Calculated properties

When Sr2Hf2Pb2Bi (Cc) is calculated with PET-OMAD-S (machine-learned potential), the volume is 29.2 Å³/atom. We ran DFT-PBEsol on a (100) slab of ordered In₀.₆Ga₀.₄As (Imm2) (8.4 Å thick film) and found that its ionization energy is 4.96 eV. When an ultrathin sheet of rhombohedral MoSe₂ (N = 2 layers) is calculated with DFT-PBE (remark: doubtful), the electron affinity is 4.05 eV. We ran DFT-PBE on hexagonal LuSi₂ and found that its lattice constant a is 4.085 Å and its lattice constant c is 3.782 Å. In experiments on it, a = 3.745, c = 4.05 Å (AlB2 type). We ran DFT (r2SCAN) on a (001) slab of anti-rutile Ti₂N (4.5 Å thick film) and found that its density of states within about 0.2 eV of the Fermi level is 0.964 states/eV per atom. We ran PET-OMat-S (machine-learned potential) on the (100) surface of CoMoGe2 (P21) (9.6 Å film) and found that its surface energy is 1.75 J/m2. When ordered In₀.₅Al₁.₅O₃ (R3) is calculated with GW (G0W0 from PBE), the calculated band gap is 5.85 eV. When the (11-20) surface of Ga2NP (R3m) (5.3 Å film) is calculated with DFT-PBEsol, the mean distance to the nearest neighbour is 2.010 Å, the distance between the film's outermost nuclei is 4.337 Å and the shortest distance between two atoms is 1.864 Å. When Ti₂AlC MAX phase (P6₃/mmc) is calculated with PET-OMAD-S (machine-learned potential), the volume is 13.6 Å³/atom. When SnSi₂ (Cm) is calculated with DFT-PBE (remark: doubtful), the density of states within about 0.4 eV of the Fermi level is 0.099 states/eV per atom. When Ga4P2AsSb (I-4) is calculated with HSE06@PBE, the calculated widest gap near the Fermi level is 1.436 eV and the calculated gap between filled and empty levels is 1.436 eV. We ran PET-MAD-S 1.6 (machine-learned potential) on the (10-10) surface of Pt2Al3 (P-3m1) (10.9 Å film) and found that its surface energy is 2.05 J/m2. We ran DFT (LDA) on PtPdCo₂Si₄ (Pm) (remark: doubtful: it includes the strain energy of another functional's geometry) and found that its energy of formation is -0.67 eV/atom. We ran rSCAN on the neutral point defect Taᵢ in Ta₂N (P3̄1m) (calculated in a cell of 27 atoms) and found that its density of states within about 0.4 eV of the Fermi level is 0.419 states/eV per atom. When zinc-blende GaAs (F-43m) is calculated with RPBE, the calculated widest gap near the Fermi level is 0.502 eV and the calculated gap between filled and empty levels is 0.502 eV. When it is measured, the band gap is 1.42 eV (300 K, bulk). When CdZnGeO₄ (Pmma) is calculated with DFT-PBEsol, the energy of formation is -1.45 eV/atom. We ran PW91 on an ultrathin sheet of BiSc₂SbTe₆ (remark: doubtful) and found that its ionization energy is 5.27 eV. We ran DFT (r2SCAN) on a (110) slab of Ir₄ZnAlB₄ (C2/m) (11.3 Å thick film) and found that its density of states within about 0.2 eV of the Fermi level is 0.460 states/eV per atom. We ran DFT-PBE on ordered Si₂.₅Ge₀.₅N₄ (Pm) and found that its lattice constant a is 7.722 Å, its lattice constant b is 2.957 Å and its lattice constant c is 7.746 Å. When a (110) slab of FeGa (Pm3̄m) (6.1 Å thick film) is calculated with DFT (LDA), the density of states within about 0.2 eV of the Fermi level is 1.357 states/eV per atom, the spin polarisation near the Fermi level is -57.18 % and the largest spin moment on one atom is 2.107 μB. When the point defect B_Si (site 2 of 2) in HfZrSi₂O₈ (I4̄m2) (sublattice concentration 1/8) is calculated with DFT-PBE, the net spin moment of the cell is 1 μB and the largest spin moment on one atom is 0.176 μB. When the (010) surface of Zn4S3Se (Cm) (7.7 Å film) is calculated with DFT-PBEsol, the calculated band gap is 2.55 eV. We ran DFT-PBE on a (0001) slab of WPb₂ (P6₂22) (12.7 Å thick film) and found that its surface energy is 0.38 J/m2. When a (110) slab of CoAgAl₂ (P4/mmm) (4.0 Å thick film) is calculated with DFT-PBEsol (remark: doubtful), the spin polarisation near the Fermi level is -11.05 %.